chalcopyrite CuBS2, +3% biaxial strain in the (110) plane by r²SCAN → wavenumber of the lowest-lying optical phonon at the Brillouin zone centre (negative if imaginary) 93.44 cm⁻¹, relative permittivity εr (electronic contribution, averaged over directions) 7.773, long-wavelength refractive index n∞ averaged over polarisation directions 2.788
trigonal BaSi2, +2.4% uniaxial strain along [0001] by PET-OMat-S (machine-learned potential) → wavenumber of the lowest-lying optical phonon at the Brillouin zone centre (negative if imaginary) 145.4 cm⁻¹
ZnInAlS4 (space group I-4), -1.5% biaxial strain in the (100) plane by r²SCAN → wavenumber of the lowest-lying optical phonon at the Brillouin zone centre (negative if imaginary) 91.52 cm⁻¹, relative permittivity εr (electronic contribution, averaged over directions) 5.148, long-wavelength refractive index n∞ averaged over polarisation directions 2.269
TiOsAl2 (space group F-43m) by SevenNet-l3i5 (machine-learned potential) → wavenumber of the lowest-lying optical phonon at the Brillouin zone centre (negative if imaginary) 58.65 cm⁻¹
YPb2 (space group Cmcm) by GGA-PBEsol → wavenumber of the lowest-lying optical phonon at the Brillouin zone centre (negative if imaginary) 36.50 cm⁻¹
TaMo5 (space group Cmmm), -1% biaxial strain in the (001) plane by r²SCAN → wavenumber of the lowest-lying optical phonon at the Brillouin zone centre (negative if imaginary) 161.9 cm⁻¹
MgYIr2Ga2 (space group P-3m1), -1% biaxial strain in the (0001) plane by MACE-MPA-0 (machine-learned potential) → wavenumber of the lowest-lying optical phonon at the Brillouin zone centre (negative if imaginary) 28.88 cm⁻¹
MgHgSn2P4 (space group I-4), +0.8% uniaxial strain along [001] by HSE → wavenumber of the lowest-lying optical phonon at the Brillouin zone centre (negative if imaginary) 55.82 cm⁻¹